First-principles data

With r²SCAN, we obtain for Zr3CoNiIrAl3 (P-6) a formation energy per atom of -0.7 eV/atom.
With r²SCAN, we obtain for Fe3Rh3Pt2 (Pmmm) a formation energy per atom of -0.2 eV/atom.
With r²SCAN, we obtain for LiYbW2O8 (P2/c) a formation energy per atom of -2.7 eV/atom.
With r2SCAN+U+rVV10, we obtain for Mn5O9F (P1) a formation energy per atom of -1.8 eV/atom.
With r²SCAN, we obtain for Co3RhAl4 (P4/mmm) a formation energy per atom of -0.7 eV/atom.
With r2SCAN+rVV10, we obtain for LiSbPo2 (C2/c) a formation energy per atom of -0.3 eV/atom.
Calculations on C24H28B2N16O2Sr (P-1) with r2SCAN+rVV10 yield a formation energy per atom of -0.2 eV/atom.
With r²SCAN, we obtain for Hf2VIn (P4/mmm) a formation energy per atom of -0.2 eV/atom.
With r2SCAN+rVV10, we obtain for ZnInGaTe2S2 (P1) a formation energy per atom of -0.6 eV/atom.
Calculations on Fe2IrAl (F-43m) with r²SCAN yield a formation energy per atom of -0.4 eV/atom.
With r²SCAN, we obtain for NaBrF6 (R-3) a formation energy per atom of -1.5 eV/atom.
With r²SCAN, we obtain for YbCoGe2 (Cmcm) a formation energy per atom of -0.5 eV/atom.
With r2SCAN+rVV10, we obtain for Cs2Gd2Se3S (P3m1) a formation energy per atom of -2.0 eV/atom.
Calculations on Cs2IrAgH6 (P-3m1) with r²SCAN yield a formation energy per atom of -0.3 eV/atom.
With r²SCAN, we obtain for Mg2HfZn3 (P4/mmm) a formation energy per atom of -0.1 eV/atom.
Calculations on BiAlO3 (C2/c) with r²SCAN yield a formation energy per atom of -2.2 eV/atom.
With r²SCAN, we obtain for AgCuP2O6 (C2/c) a formation energy per atom of -1.7 eV/atom.
With r2SCAN+U, we obtain for V6O7F5 (Pm) a formation energy per atom of -2.8 eV/atom.
Calculations on Sr3Zn3Bi (P6_3/m) with r²SCAN yield a formation energy per atom of -0.5 eV/atom.
With r2SCAN+rVV10, we obtain for CaSb6S8I4 (P-1) a formation energy per atom of -0.6 eV/atom.
Calculations on LaRuPO (P4/nmm) with r²SCAN yield a formation energy per atom of -2.3 eV/atom.
With r²SCAN, we obtain for BaIn4 (C2/m) a formation energy per atom of -0.5 eV/atom.
With r2SCAN+rVV10, we obtain for SnCl4 (P21/c) a formation energy per atom of -1.2 eV/atom.
With r²SCAN, we obtain for Sr2RhPtIn4 (Amm2) a formation energy per atom of -0.7 eV/atom.